First-principles data

Sc2InAlGa2N6 [Pm] by DFT (PBEsol) => mean electronic relative permittivity 8.842, long-wavelength refractive index (mean over directions) 2.974